CaPdPtIn5 (Imm2, no. 44)
functional: r2SCAN
reflectance at 450 nm: 60 %
reflectance at 550 nm: 65 %
reflectance at 633 nm: 68 %
reflectance at 650 nm: 68 %

V2CS (R-3m, no. 166)
functional: r2SCAN
reflectance at 450 nm: 43 %
reflectance at 550 nm: 50 %
reflectance at 633 nm: 51 %
reflectance at 650 nm: 52 %

Ta6Mo5Ir (Immm, no. 71)
functional: r2SCAN
reflectance at 450 nm: 52 %
reflectance at 550 nm: 57 %
reflectance at 633 nm: 58 %
reflectance at 650 nm: 58 %

Y2Ni2Cu (Immm)
functional: r2SCAN
reflectance at 450 nm: 58 %
reflectance at 550 nm: 54 %
reflectance at 633 nm: 54 %
reflectance at 650 nm: 53 %

Pt2ZnAl2 (P-3m1, no. 164)
functional: r2SCAN
reflectance at 450 nm: 52 %
reflectance at 550 nm: 48 %
reflectance at 633 nm: 46 %
reflectance at 650 nm: 50 %

CeIr5 (P6/mmm)
functional: r2SCAN
reflectance at 450 nm: 63 %
reflectance at 550 nm: 66 %
reflectance at 633 nm: 71 %
reflectance at 650 nm: 72 %

ordered Hf0.5Ti0.5V2 (F-43m, no. 216)
functional: r2SCAN
reflectance at 450 nm: 56 %
reflectance at 550 nm: 60 %
reflectance at 633 nm: 62 %
reflectance at 650 nm: 62 %

SrNi2Ga5 (Immm)
functional: r2SCAN
reflectance at 450 nm: 47 %
reflectance at 550 nm: 57 %
reflectance at 633 nm: 63 %
reflectance at 650 nm: 63 %

Ca8NiAu2 (C2/m, no. 12)
functional: r2SCAN
reflectance at 450 nm: 63 %
reflectance at 550 nm: 67 %
reflectance at 633 nm: 69 %
reflectance at 650 nm: 69 %

Ho6FeBi2 (P-62m, no. 189)
functional: r²SCAN+rVV10
reflectance at 450 nm: 41 %
reflectance at 550 nm: 41 %
reflectance at 633 nm: 42 %
reflectance at 650 nm: 42 %

HfRhPdAu (Pmmm, no. 47)
functional: r2SCAN
reflectance at 450 nm: 64 %
reflectance at 550 nm: 61 %
reflectance at 633 nm: 58 %
reflectance at 650 nm: 57 %

W2Rh5Pt (Amm2)
functional: r2SCAN
reflectance at 450 nm: 67 %
reflectance at 550 nm: 63 %
reflectance at 633 nm: 62 %
reflectance at 650 nm: 62 %

CaZr3Rh4 (R-3m)
functional: r2SCAN
reflectance at 450 nm: 39 %
reflectance at 550 nm: 44 %
reflectance at 633 nm: 49 %
reflectance at 650 nm: 49 %

Y3Mg3Pd2Ag (P-62m, no. 189)
functional: r2SCAN
reflectance at 450 nm: 52 %
reflectance at 550 nm: 62 %
reflectance at 633 nm: 65 %
reflectance at 650 nm: 64 %

Nb3Ni6Al2 (Im-3m)
functional: r2SCAN
reflectance at 450 nm: 61 %
reflectance at 550 nm: 63 %
reflectance at 633 nm: 63 %
reflectance at 650 nm: 62 %

Sc2Pd3Au4 (C2/m, no. 12)
functional: r2SCAN
reflectance at 450 nm: 49 %
reflectance at 550 nm: 48 %
reflectance at 633 nm: 48 %
reflectance at 650 nm: 48 %

Sr2LaMg9 (R-3m)
functional: r2SCAN
reflectance at 450 nm: 61 %
reflectance at 550 nm: 58 %
reflectance at 633 nm: 67 %
reflectance at 650 nm: 68 %

Ba3Mg2 (P-3m1, no. 164)
functional: r2SCAN
reflectance at 450 nm: 46 %
reflectance at 550 nm: 47 %
reflectance at 633 nm: 41 %
reflectance at 650 nm: 42 %

MnFe3Si8 (P4/mmm)
functional: r2SCAN
reflectance at 450 nm: 43 %
reflectance at 550 nm: 45 %
reflectance at 633 nm: 43 %
reflectance at 650 nm: 43 %

YZr (Cmcm, no. 63)
functional: r2SCAN
reflectance at 450 nm: 58 %
reflectance at 550 nm: 61 %
reflectance at 633 nm: 60 %
reflectance at 650 nm: 60 %

tetragonal BaNi2As2
functional: r2SCAN
reflectance at 450 nm: 30 %
reflectance at 550 nm: 33 %
reflectance at 633 nm: 40 %
reflectance at 650 nm: 42 %

Sc4Te4Se (C2/m, no. 12)
functional: r²SCAN+rVV10
reflectance at 450 nm: 30 %
reflectance at 550 nm: 34 %
reflectance at 633 nm: 31 %
reflectance at 650 nm: 31 %

Y2RhZn2 (C2/c, no. 15)
functional: r2SCAN
reflectance at 450 nm: 52 %
reflectance at 550 nm: 51 %
reflectance at 633 nm: 54 %
reflectance at 650 nm: 55 %

Pt6AuB3 (P1, no. 1)
functional: r2SCAN
reflectance at 450 nm: 50 %
reflectance at 550 nm: 53 %
reflectance at 633 nm: 56 %
reflectance at 650 nm: 56 %

SrMgIn2Al (I-4m2)
functional: r2SCAN
reflectance at 450 nm: 58 %
reflectance at 550 nm: 59 %
reflectance at 633 nm: 60 %
reflectance at 650 nm: 59 %

NiRh2Zn (P4/mmm, no. 123)
functional: r2SCAN
reflectance at 450 nm: 62 %
reflectance at 550 nm: 61 %
reflectance at 633 nm: 68 %
reflectance at 650 nm: 69 %

Y2Sc2Ge2O (I4/mmm)
functional: r2SCAN
reflectance at 450 nm: 38 %
reflectance at 550 nm: 47 %
reflectance at 633 nm: 42 %
reflectance at 650 nm: 41 %

LiZr3Se6 (P-3m1, no. 164)
functional: r²SCAN+rVV10
reflectance at 450 nm: 33 %
reflectance at 550 nm: 43 %
reflectance at 633 nm: 40 %
reflectance at 650 nm: 39 %

Mg6Au5In (Immm, no. 71)
functional: r2SCAN
reflectance at 450 nm: 88 %
reflectance at 550 nm: 89 %
reflectance at 633 nm: 88 %
reflectance at 650 nm: 88 %

Mg3Ni6Si2 (Im-3m, no. 229)
functional: r2SCAN
reflectance at 450 nm: 57 %
reflectance at 550 nm: 57 %
reflectance at 633 nm: 62 %
reflectance at 650 nm: 62 %

Ba2In4GaAl3 (P-4m2, no. 115)
functional: r2SCAN
reflectance at 450 nm: 65 %
reflectance at 550 nm: 61 %
reflectance at 633 nm: 58 %
reflectance at 650 nm: 57 %

TiTaNb2Mo (P2_1/m, no. 11)
functional: r2SCAN
reflectance at 450 nm: 53 %
reflectance at 550 nm: 54 %
reflectance at 633 nm: 58 %
reflectance at 650 nm: 58 %